Calculated properties

1. orthorhombic Al₂InSb₃ (010) surface [Imm2], 20.0 Å film: DFT-LDA calculated lowest direct bandgap 0.898 eV
2. orthorhombic Hg₂CdSTe₂ (100) surface [Imm2], 8.9 Å film: r²SCAN calculated lowest direct bandgap 0.749 eV
3. YO2 [C2/m], (010) surface, 5.6 Å film: HISS calculated lowest direct bandgap 4.229 eV
4. orthorhombic Bi₂O₃ (010) surface [Pbcn], 7.8 Å film: HSE calculated lowest direct bandgap 3.778 eV; vs measured: bulk Bi2O3 (β, tetragonal, P-421c): band gap = 2.58 eV
5. orthorhombic GeS₂ (100) surface [Fdd2], 11.9 Å film: WC (remark: doubtful: the cells may differ in a second way, such as a distortion that only some of them made, so their differences needn't come from the stated change) calculated lowest direct bandgap 1.705 eV
6. monoclinic CdFrI₃ (001) surface [C2/m], 12.2 Å film: r²SCAN calculated lowest direct bandgap 3.537 eV
7. monoclinic MoWS₃Se [C2/m]: HSE06+D3(BJ) calculated lowest direct bandgap 1.958 eV, reciprocal of the direction-averaged inverse hole effective mass 0.722 mₑ
8. orthorhombic CuYO₃ (010) surface [Pbcm], 6.1 Å film: GGA-PBEsol calculated lowest direct bandgap 0.892 eV
9. Mg3S2Se [Immm], (100) surface, 5.6 Å film: GW (G0W0 from PBEsol) calculated lowest direct bandgap 2.127 eV
10. monoclinic Ga₂InSc₂N₅ (100) surface [C2/m], 10.4 Å film: HSE calculated lowest direct bandgap 1.396 eV
11. AuK₂Cs₃As₂, (11-20) thin film, about 9 Å thick (on the ordered crystal's own axes): DFT-LDA (remark: doubtful: the gap is so narrow that the bands may be crossed or inverted) calculated lowest direct bandgap 0.124 eV
12. Rb2NaIrCl6 [P-3m1]: r²SCAN-L calculated lowest direct bandgap 2.349 eV
13. monoclinic Mo₂STe₃ [C2/m], two-dimensional (2D) nanosheet, 4 layers: DFT-LDA calculated lowest direct bandgap 0.971 eV
14. orthorhombic TlI₃ (010) surface [Pnma], 6.2 Å film: HSE calculated lowest direct bandgap 2.798 eV
15. tetragonal PtCs₂H₄ (100) surface [P4₂/mnm], 12.2 Å film: GGA-PBEsol calculated lowest direct bandgap 3.093 eV
16. CdSnO2 [P21/m]: HSE12 calculated lowest direct bandgap 2.237 eV
17. kermesite (Sb2OS2) [P-1], sheet, 2 layers: r²SCAN+D3(BJ) calculated lowest direct bandgap 1.892 eV
18. monoclinic SnZrSe₄ [P2₁/m], two-dimensional (2D) nanosheet, 2 layers: TASK calculated lowest direct bandgap 1.700 eV
19. Mg2CdZnO4 [I-42m], (100) surface, 9.4 Å film: DFT-LDA (remark: doubtful: the gap is so narrow that the bands may be crossed or inverted) calculated lowest direct bandgap 0.196 eV
20. orthorhombic TlO₄Br (001) surface [Pnma], 11.4 Å film: HSE calculated lowest direct bandgap 4.912 eV
21. rhombohedral VSe₂H [R3m], two-dimensional (2D) nanosheet, 2 layers: DFT-LDA calculated lowest direct bandgap 1.681 eV
22. ZrPbF₆, (110) thin film, about 9 Å thick: HSE calculated lowest direct bandgap 6.836 eV
23. orthorhombic AuRa₂O₃ (010) surface [Immm], 8.9 Å film: GGA-PBEsol calculated lowest direct bandgap 1.661 eV
24. orthorhombic InSc₂Y₃N₆ [Cmmm]: HSE calculated lowest direct bandgap 1.604 eV